formula, space group, functional, remark, net moment [μB/atom]
GdTiSbO6, Pna21, HSE06, the magnetic order is undecided, 0.00
Al2GeO4(OH)2, "Pna2_1, #33", r2SCAN, -, 0.00
Sr2La8TiSi5O26, "P1, #1", r2SCAN, -, 0.00
Ca3PdV4(PO4)8, "C2/m, #12", r2SCAN+U, the magnetic order is undecided, 0.04
Nd5NiS4, "C2/m, #12", r2SCAN, 4f moments left out, 0.00
PdPt15Se16, "Fmmm, #69", r2SCAN, -, 0.00
LuSc7In24S48, R3, r2SCANh, -, 0.00
ferrielectric CIPS, -, r2SCAN+rVV10, -, 0.00
Rb2Hg3Br8, Cm, r2SCAN+rVV10, -, 0.00
Ho3Ni2Sn3, Cmcm, r2SCAN, 4f moments left out, 0.00
ZnSnF4, "Pnna, #52", r2SCAN+rVV10, -, 0.00
MgTi3O, "Cmcm, #63", r2SCAN, the magnetic order is undecided, 0.00
SrZnSnSe4, "Ama2, #40", r2SCAN, -, 0.00
Nb5Pt3, "P6_3/mcm, #193", r2SCAN, the magnetic order is undecided, 0.18
LaYO2(O2), C2/m, r2SCAN, -, 0.00
Li2CdSnTe4, "I-4, #82", HSE06+D3, -, 0.00